SCAN+rVV10 predicts that the (11-20) surface of Cd2Hg3S2Te3 in R3m (4.4 Å film) has an IP of 5.43 eV.
PBEsol predicts that a (010) film of CaInBr3 (about 14 Å thick, with Tl for the outermost In) has an IP of 5.31 eV.
r2SCAN predicts that the (11-20) surface of Cd2In2O5 in R3m (7.1 Å film) has an IP of 5.92 eV.
optPBE-vdW predicts that a (010)-cut slab of MgCdZn₃Te₅ (thickness: approx. 9 Å, indexing: ordered cell, substitution: S for outermost Te) has an IP of 5.63 eV.
HSE06@PBE gives a nanosheet of As₂Se₃ (diarsenic triselenide) in C2/m, no. 12 (2 ML) an IP of 5.37 eV.
LDA gives a (112̄0) slab of NaYSSe in R3m, no. 160 (4.0 Å thick) an IP of 5.68 eV.
r2SCAN predicts that a (112̄0) slab of AgInSe₂ (AISe) in P3m1, no. 156 (6.4 Å thick) has an IP of 5.51 eV.
HISS+SOC gives a (110) slab of CsBr₂ in I4/mmm, no. 139 (6.9 Å thick) an IP of 6.56 eV.
rVV10 gives a nanosheet of Zr₂TiS₆ in C2/m, no. 12 (1-layer-thick film) an IP of 6.40 eV.
r2SCAN gives a (010) slab of Sn₂Te₅ in C2/m, no. 12 (4.3 Å thick) an IP of 5.10 eV.
PBEsol gives a (010) slab of ordered Cd₀.₂Zn₀.₈Te in Cm, no. 8 (4.3 Å thick) an IP of 5.36 eV.
HISS predicts that a (101̄1) slab of Ba₂SeH₂ in P3̄m1, no. 164 (13.9 Å thick) has an IP of 3.63 eV.